crystal	space group	case	functional	remark	result	expt.
MnAu2Ag6	P-1	-	GGA-PBEsol	-	lattice constant a 3.986 Å; lattice constant b 6.354 Å; lattice constant c 6.490 Å; density 12.28 g/cm³; mean distance to the nearest neighbour 2.807 Å; mean distance from Mn to its 12 nearest neighbours 2.838 Å	-
ordered Mg$_{0.75}$Cd$_{0.25}$S	P-43m	Cl on the S site ($\mathrm{Cl_{S}}$), sublattice concentration 1/16	LDA	-	substitution energy 0.97 eV	-
CsZnInCl6	P312	-	GGA-PBEsol	-	shear modulus (Hill average) 7.34 GPa; Young's modulus (Hill average) 19.47 GPa; elastic constant C11 35.92 GPa; elastic constant C12 16.51 GPa; elastic constant C13 11.80 GPa	-
Cr3Mo3Ge2	R32	-	r²SCAN	-	volume 13.5 Å³ per atom	-
ordered Sc$_{4.5}$In$_{1.5}$N	P-3m1	Bi on the In site ($\mathrm{Bi_{In}}$) (site 2 of 2), sublattice concentration 1/6	r²SCAN	-	density of states within about 0.4 eV of the Fermi level 0.836 states/eV per atom	-
LaTa4O12	Im-3m	neutral H interstitial, 34-atom cell, from the pure elements	r²SCAN+D3(BJ)-ATM	-	formation energy 2.55 eV	-
V-Al compound V$_{2}$Al$_{3}$	P4/m	(100) surface plane, d$_{slab}$ = 9.0 Å	r²SCAN	-	mean distance to the nearest neighbour 2.555 Å; distance between the film's outermost nuclei 7.753 Å; shortest distance between two atoms 2.401 Å	-
V-Ni-Pt compound V$_{6}$Ni$_{3}$Pt	Amm2	-	r²SCAN	-	mean distance from Pt to its 12 nearest neighbours 2.619 Å	-
Zr$_{5}$Ge$_{3}$N	P6$_{3}$/mcm	neutral vacancy on the N sublattice ($\mathrm{V_{N}}$), 36-atom supercell, elemental reference states	PET-OMAD-S (machine-learned potential)	-	formation energy 3.33 eV	-
CrHfCN	P4/mmm	Ti substituting for Hf, 1 in 8	HSE	-	substitution energy -0.11 eV	-
Ta-Nb compound Ta$_{4}$Nb$_{5}$	I4/mmm	-	HSE	-	density of states within about 0.2 eV of the Fermi level 1.166 states/eV per atom	-
Ti5PtZn2	I4/mmm	(100) surface, 9.5 Å film	HSE	-	density of states within about 0.2 eV of the Fermi level 0.857 states/eV per atom	-
In-Pd-Bi compound InPd$_{4}$Bi$_{3}$	Imm2	-	PET-MAD-S 1.6 (machine-learned potential)	-	shear modulus (Hill average) 19.86 GPa; Young's modulus (Hill average) 55.48 GPa; highest zone-centre vibration of the computed cell 177.1 cm⁻¹; Poisson's ratio (Hill average) 0.397; longitudinal speed of sound in a polycrystal 3.247 km/s; transverse speed of sound in a polycrystal 1.344 km/s	-
MgAg$_{2}$GeSe$_{4}$	I-4	Zn on the Ag site ($\mathrm{Zn_{Ag}}$) (site 2 of 2), sublattice concentration 1/8	r²SCAN	-	lattice constant a 5.971 Å; lattice constant c 11.56 Å; mean distance from the doped site to its 4 nearest neighbours 2.495 Å; change in volume per atom -0.272 %	-
cobalt zinc germanide (Co$_{2}$ZnGe)	P4/mmm	(110) surface plane, d$_{slab}$ = 4.0 Å	HSE	doubtful	work function 4.44 eV	-
molybdenum telluride (MoTe$_{2}$)	P-6m2	freestanding sheet, 4-layer	LAK	-	mean electron effective mass 0.54 electron masses	-
Co-Ni compound CoNi	P-3m1	neutral Ni-on-Co antisite defect ($\mathrm{Ni_{Co}}$), Ni-rich environment, 36 atoms per supercell	GGA-PBEsol	-	formation energy 0.02 eV	-
Mg6Pt2Ag	P-3m1	(10-11) surface, 10.8 Å film	GGA-PBEsol	-	work function 3.77 eV	-
Nb4MoSi3	C2/c	neutral Nb-on-Mo antisite, 32-atom cell	r²SCAN+SOC	-	density of states within about 0.4 eV of the Fermi level 0.540 states/eV per atom	-
C40 NbSi$_{2}$	P6$_{2}$22	(0001) surface plane, d$_{slab}$ = 13.1 Å	MACE-MPA-0 (machine-learned potential)	-	surface energy 1.96 J/m²	-
Cr2B	I4/mcm	-	r²SCAN	-	lattice constant a 5.109 Å; lattice constant c 4.244 Å	a = 5.18, c = 4.316 Å (CuAl2 type)
Rh2NiAl	Fm-3m	(110) surface, 8.3 Å film	r²SCAN	-	work function 4.82 eV	-
ordered W$_{0.875}$Mo$_{0.125}$	R-3m	neutral N interstitial ($\mathrm{N_{i}}$), W-rich environment, 32 atoms per supercell	PET-OMat-S (machine-learned potential)	-	formation energy 1.06 eV	-
copper chromium selenide (Cu$_{4}$CrSe$_{4}$)	I-42m	-	GGA-PBEsol	-	lattice constant a 5.488 Å; lattice constant c 11.14 Å	-
Rh-Ga compound Rh$_{7}$Ga	Fm-3m	neutral vacancy on the Rh sublattice ($\mathrm{V_{Rh}}$) (next to 12 Rh), Ga-rich environment, 32 atoms per supercell	r²SCAN	-	formation energy 1.99 eV	-
Pb4SSe2Te	Cmmm	neutral Pb-on-Te antisite, 32-atom cell	HSE	-	computed gap between filled and empty levels 0.000 eV; net spin moment of the cell 2 μB; largest spin moment on one atom 0.581 μB	-
scandium gallium telluride (Sc$_{5}$GaTe$_{4}$)	I4/m	-	MACE-MPA-0 (machine-learned potential)	-	shear modulus (Hill average) 38.28 GPa; Young's modulus (Hill average) 94.77 GPa; elastic constant C11 122.0 GPa; elastic constant C12 33.23 GPa; elastic constant C13 19.57 GPa; elastic constant C33 154.6 GPa	-
half-Heusler TiNiGe	-	-	MACE-MPA-0 (machine-learned potential)	-	volume 15.2 Å³ per atom	-
Ag-Cu-Al compound AgCuAl$_{3}$	I4mm	neutral vacancy on the Cu sublattice ($\mathrm{V_{Cu}}$), simulation box of 45 atoms	r²SCAN	doubtful	density of states within about 0.4 eV of the Fermi level 0.328 states/eV per atom	-
BaSrLaFeO6	F-43m	-	r²SCAN	not the ground state	largest spin moment on one atom 2.658 μB	-
vanadium niobium molybdenum oxide (VNbMo$_{2}$O$_{10}$)	P4mm	neutral vacancy on the Mo sublattice ($\mathrm{v_{Mo}}$), 28-atom supercell, elemental reference states	r²SCAN	doubtful	formation energy 9.02 eV	-
Pb$_{4}$O$_{2}$SBr$_{2}$	C2/m	-	rVV10	-	mean electron effective mass 0.25 electron masses	-